Computed values

Calculations on Zn<sub>4</sub>B<sub>6</sub>O<sub>12</sub>S (I-43m, no. 217) with r2SCAN meta-GGA yield a specific heat capacity at 300 K of 0.601 kJ/(kg K).
With HSE06+SOC, we obtain for electrons in MgS<sub>2</sub>O<sub>7</sub> (magnesium pyrosulfate) (P-1, no. 2) a thermoelectric power (TEP) at 300 K with doping of 1e+18 per cubic centimetre of -427 uV/K, a thermoelectric power (TEP) at 300 K with doping of 1e+19 per cubic centimetre of -235 uV/K and a thermoelectric power (TEP) at 300 K with doping of 1e+20 per cubic centimetre of -80 uV/K.
With r2SCAN meta-GGA, we obtain for calcium bismuth oxide (CaBi<sub>2</sub>O<sub>6</sub>) (P-31m, no. 162) an rms vibrational amplitude of calcium in the c direction at 298 K of 0.083 Å, a u<sub>rms</sub> of Ca perpendicular to c at 298 K of 0.091 Å, an rms vibrational amplitude of bismuth in the c direction at 298 K of 0.089 Å, a u<sub>rms</sub> of Bi perpendicular to c at 298 K of 0.066 Å, an rms vibrational amplitude of oxygen in the c direction at 298 K of 0.099 Å and a u<sub>rms</sub> of O perpendicular to c at 298 K of 0.092 Å.
With r²SCAN+rVV10, we obtain for ordered In<sub>0.25</sub>Ga<sub>0.75</sub>Sb (P-43m, no. 215) a mean onsite force constant of the indium atoms of 131 N/m, a mean onsite force constant of the gallium atoms of 121 N/m and a mean onsite force constant of the antimony atoms of 146 N/m.
With r²SCAN+rVV10 and r²SCAN, we obtain for strontium phosphide (Sr<sub>3</sub>P<sub>4</sub>) (Fdd2, no. 43) a wavenumber of the most intense infrared band of 188 cm-1, an integrated IR intensity (strongest peak) of 286 km/mol, a sum of infrared (IR) band intensities of 2215 km/mol and a highest polar LO phonon frequency of 412 cm-1.
With r2SCAN meta-GGA, we obtain for barium molybdenum oxide (Ba<sub>2</sub>MoO<sub>5</sub>) (P1, no. 1) (remark: signs depend on the cell's orientation) a second-order nonlinear coefficient d<sub>13</sub> of 0.88 pm/V, a second-order nonlinear coefficient d<sub>11</sub> of -0.85 pm/V, a second-order nonlinear coefficient d<sub>14</sub> of 0.20 pm/V, a second-order nonlinear coefficient d<sub>33</sub> of 0.07 pm/V, a second-order nonlinear coefficient d<sub>22</sub> of 0.06 pm/V and a second-order nonlinear coefficient d<sub>23</sub> of 0.04 pm/V.
With r2SCAN meta-GGA, we obtain for zinc-blende cadmium oxide a first moment of the normalized cadmium partial phonon density of states of 118 cm-1 and a first moment of the normalized oxygen partial phonon density of states of 393 cm-1.
With r2SCAN meta-GGA, we obtain for YIn(AsO4)2 (I-4m2) (at 300 K) a cubic force at classical thermal amplitudes (% of harmonic) of 14, a four-phonon percentage of the total scattering rate of heat-carrying phonons of 8 and a coherences' conductivity κ<sub>C</sub> as a percentage of total lattice thermal conductivity of 7.
Calculations on electrons in Ca<sub>3</sub>WO<sub>6</sub> (tricalcium tungstate) (P2<sub>1</sub>/c, no. 14) with r²SCAN+SOC yield a (S²σ/τ)_max at T = 300 K of 9.9 ×10¹⁰ W/(m K² s), a (S²σ/τ)_max at T = 600 K of 23 ×10¹⁰ W/(m K² s) and a (S²σ/τ)_max at T = 900 K of 27 ×10¹⁰ W/(m K² s).
Calculations on electrons in Rb<sub>2</sub>SnI<sub>6</sub> (rubidium hexaiodostannate) (Fm-3m, no. 225) with r²SCAN+SOC (remark: The undoped crystal's own electrons and holes change the coefficient by 10 μV/K or more up to 10¹⁸ per cm³ at 300 K, up to 10¹⁹ at 600 K and up to 10¹⁹ at 900 K, and the second set's often at heavier doping and lower temperature too. Those values hang on the gap, and on giving electrons and holes the same relaxation time. r2SCAN usually makes a gap too narrow. HSE06 gives these bands a gap of 0.56 eV) yield a (PF/τ)_max (900 K, abs(S) ≥ 100 μV/K) of 8.9 ×10¹⁰ W/(m K² s).
With r2SCAN meta-GGA, we obtain for Sn(SO<sub>3</sub>)<sub>2</sub> (tin(IV) sulfite) (P2<sub>1</sub>/c, no. 14) an averaged LO-phonon energy E<sub>LO</sub> of 57 meV.
With r2SCAN meta-GGA, we obtain for Hf<sub>3</sub>SiO<sub>8</sub> (P-43m, no. 215) a wavenumber of the most intense infrared band of 580 cm-1, an integrated IR intensity (strongest peak) of 6082 km/mol, a sum of infrared (IR) band intensities of 11907 km/mol and a highest polar LO phonon frequency of 894 cm-1.